Calculated properties

tetragonal rutile tin dioxide, gold-on-tin substitution, charge -1, spin 1, about D2h symmetry, nucleus: Au with 6 O at 2.13 to 2.16 Å, part of the defect and with the most spin by r²SCAN on HSE06 geometries (remark: transition-metal guests' couplings missed their lab check; the ground state is unsure; the orbital term is left out, and may be large) -> isotropic ¹⁹⁷Au hyperfine coupling a -123 MHz, axial ¹⁹⁷Au hyperfine coupling b (A∥ = a + 2b) -1.96 MHz